Calculated properties

monoclinic Y3In3Se5S (#8) / LDA (remark: doubtful) / electron effective mass 0.41 mₑ